Simulation summary

We ran GGA-PBEsol on Al0.67Sc0.33N (wurtzite), La content 2.08% of cation sites (stress-free, one quasi-random Al31Sc16LaN48 cell, single domain) (remark: not checked against measurements) and found that its C11 is 283 GPa, its C12 is 144 GPa, its C13 is 130 GPa, its C33 is 188 GPa and its C44 is 92 GPa. When a surface Al atom (bonded to 6 Ru and 3 Al, and to Cl of the adsorbate; level with the adsorbate-free surface's top heavy atom) beside reacted SiMe3Cl (split into C2H6Si (on Ru), CH3 (on Ru) and Cl (on Al and Ru)) on pristine RuAl (110) facet (coverage 1.00 per nm²) is calculated with r²SCAN+rVV10 (remark: other products may be lower), the minimum Al–Ru bond length is 2.53 angstrom, the length of the longest aluminum–ruthenium bond is 2.68 angstrom, the shortest Al–Al bond length is 2.91 angstrom, the longest Al–Al bond length is 2.99 angstrom and the bond length between surface Al and adsorbate Cl is 2.47 angstrom.